ZnEt2 adsorbed on Ge(100)-(2×1), with one SH and one H on each dimer, and every SH on the same side of the row, coverage 0.78 per nm², reacted: split into ZnC2H6S (with SH from the surface, unbound) and C2H5 (on Ge), 1 Zn-C bond opened / rev-vdW-DF2//r2SCAN+rVV10 (remark: not checked against measurements; other products may be lower) / E_ads for reactive adsorption from the gas phase (negative if exothermic): -0.98 eV